First-principles data

At the PET-OMat-S (machine-learned potential) level, V$_\text{Al}^{0}$ in Al$_{3}$Ca$_{3}$Sn$_{2}$Zn (#157) (27-atom cell, from the pure elements) shows a defect formation energy of 0.90 eV.
According to SCAN+rVV10, IrMg$_{6}$Pd$_{2}$ (#164) has an E$_{form}$ of -0.47 eV atom⁻¹.